DFT results

- baddeleyite (zirconium(IV) oxide), complex of Zr-site Ga and Zr-site Sc, charge -1, spin 1/2, about C1 symmetry, nucleus: O with 1 Ga at 1.92 Å and 2 Zr at 2.03 to 2.15 Å, 2.73 Å from the atom with the most spin: DD-PBE0 on HSE06 geometries (remark: this charge is never the stable one) isotropic ¹⁷O hyperfine coupling a -3.64 MHz, axial ¹⁷O hyperfine coupling b (A∥ = a + 2b) -3.91 MHz, quadrupole coupling eQVzz/h of ¹⁷O -2.27 MHz, net spin on the atom (in its Voronoi cell) 0.020 electrons
- hexagonal lanthanum sesquioxide (No. 164), La-site Ge, charge 0, spin 1/2, about C3v symmetry, nucleus: O with 5 La at 2.39 to 2.84 Å, 3.39 Å from the atom with the most spin, mean of 3 alike: hybrid DFT (HSE06) (remark: this charge is never the stable one) isotropic ¹⁷O hyperfine coupling a -4.88 MHz, axial ¹⁷O hyperfine coupling b (A∥ = a + 2b) -1.13 MHz, quadrupole coupling eQVzz/h of ¹⁷O 1.51 MHz, field-gradient asymmetry η 0.07, net spin on the atom (in its Voronoi cell) 0.015 electrons, net s spin on the atom (in its PAW sphere) 0.001 electrons
- corundum (aluminum(III) oxide), complex of Al-site Zn and an O vacancy defect, charge +2, spin 1/2, about C1 symmetry, nucleus: O with 3 Al at 1.85 to 1.99 Å and 1 Zn at 1.90 Å, 3.87 Å from the atom with the most spin, mean of 2 alike: PBEsol on HSE06 geometries isotropic ¹⁷O hyperfine coupling a -15.1 MHz, axial ¹⁷O hyperfine coupling b (A∥ = a + 2b) -24.9 MHz, quadrupole coupling eQVzz/h of ¹⁷O -4.70 MHz, net spin on the atom (in its Voronoi cell) 0.152 electrons
- monoclinic hafnium(IV) oxide, complex of Hf-site Sc and Hf-site W, charge 0, spin 1/2, about C1 symmetry, nucleus: O with 1 W at 1.98 Å, 1 Hf at 2.06 Å and 1 Sc at 2.09 Å, 1.98 Å from the atom with the most spin: DD-PBE0 on HSE06 geometries isotropic ¹⁷O hyperfine coupling a 0.73 MHz, axial ¹⁷O hyperfine coupling b (A∥ = a + 2b) -4.69 MHz, quadrupole coupling eQVzz/h of ¹⁷O -2.73 MHz, net spin on the atom (in its Voronoi cell) 0.031 electrons
- wurtzite ZnO (P63mc), Ga on Zn's site next to N on O's site, charge +1, spin 1/2, about Cs symmetry, nucleus: O with 4 Zn at 1.94 to 2.03 Å, 3.16 Å from the atom with the most spin: r²SCAN on HSE06 geometries (remark: in a test radical the isotropic part was over 25% off the all-electron value) isotropic ¹⁷O hyperfine coupling a -10.4 MHz, axial ¹⁷O hyperfine coupling b (A∥ = a + 2b) -10.0 MHz
- rutile titanium(IV) oxide (No. 136), Ti-site Ir, charge +2, spin 3/2, about D2h symmetry, nucleus: O with 3 Ti at 1.93 to 2.00 Å, 4.56 Å from the atom with the most spin, mean of 8 alike: PBEsol on HSE06 geometries isotropic ¹⁷O hyperfine coupling a -0.18 MHz, axial ¹⁷O hyperfine coupling b (A∥ = a + 2b) -0.49 MHz, net spin on the atom (in its Voronoi cell) 0.008 electrons
- alpha-quartz silicon(IV) oxide (No. 154), complex of Si-site B and O-site S, charge 0, spin 1/2, about C1 symmetry, nucleus: O with 2 Si at 1.61 to 1.62 Å, 2.96 Å from the atom with the most spin: PBEsol on HSE06 geometries isotropic ¹⁷O hyperfine coupling a -0.59 MHz, axial ¹⁷O hyperfine coupling b (A∥ = a + 2b) -4.45 MHz, quadrupole coupling eQVzz/h of ¹⁷O -4.85 MHz, net spin on the atom (in its Voronoi cell) 0.026 electrons
- monoclinic gallium sesquioxide, complex of Ga-site Fe and Ga-site Ge, charge +1, spin 5/2, on the Ga site with 4 O at a mean 1.84 Å and the Ga site with 6 O at a mean 2.00 Å, about C1 symmetry, nucleus: O with 3 Ga at 1.87 to 2.09 Å and 1 Fe at 2.05 Å, 2.05 Å from the atom with the most spin: PBEsol on HSE06 geometries isotropic ¹⁷O hyperfine coupling a -9.94 MHz, axial ¹⁷O hyperfine coupling b (A∥ = a + 2b) -2.92 MHz, quadrupole coupling eQVzz/h of ¹⁷O -2.57 MHz, net spin on the atom (in its Voronoi cell) 0.106 electrons
- alpha-quartz GeO2 (P3121), Al on Ge's site next to P on Ge's site, charge +1, spin 1/2, about C1 symmetry, nucleus: O with 1 Ge at 1.83 Å and 1 Al at 1.85 Å, with the most spin: DD-PBE0 on HSE06 geometries (remark: HSE06, which gave the structure, may spread the hole too far) isotropic ¹⁷O hyperfine coupling a -57.6 MHz, axial ¹⁷O hyperfine coupling b (A∥ = a + 2b) -131 MHz, quadrupole coupling eQVzz/h of ¹⁷O -13.8 MHz, net spin on the atom (in its Voronoi cell) 0.881 electrons
- periclase (magnesium monoxide), complex of Mg-site B and an O vacancy defect, charge 0, spin 1/2, about Cs symmetry, nucleus: O with 1 B at 1.50 Å and 5 Mg at 2.09 to 2.40 Å, 1.5 Å from the atom with the most spin, mean of 2 alike: r²SCAN on HSE06 geometries (remark: in a test radical the isotropic part was over 25% off the all-electron value) isotropic ¹⁷O hyperfine coupling a -22.5 MHz, axial ¹⁷O hyperfine coupling b (A∥ = a + 2b) -6.41 MHz
- zircon (ZrSiO4), complex of Si-site Al and H in an interstitial position, charge -1, spin 1/2, about C1 symmetry, nucleus: O with 1 Si at 1.61 Å and 2 Zr at 2.21 to 2.22 Å, 2.22 Å from the atom with the most spin: r²SCAN on HSE06 geometries (remark: this charge is never the stable one; in a test radical the isotropic part was over 25% off the all-electron value) isotropic ¹⁷O hyperfine coupling a 2.62 MHz, axial ¹⁷O hyperfine coupling b (A∥ = a + 2b) -0.68 MHz
- HfZrO4 (Pc), W on Hf's site next to interstitial H, polar orthorhombic phase, Hf and Zr in alternate (001) planes, charge +1, spin 1, about C1 symmetry, nucleus: O with 1 H at 0.97 Å, 1 W at 2.13 Å, 1 Hf at 2.27 Å and 1 Zr at 2.36 Å, 2.13 Å from the atom with the most spin: r²SCAN on HSE06 geometries (remark: in a test radical the isotropic part was over 25% off the all-electron value) isotropic ¹⁷O hyperfine coupling a -0.55 MHz, axial ¹⁷O hyperfine coupling b (A∥ = a + 2b) 1.10 MHz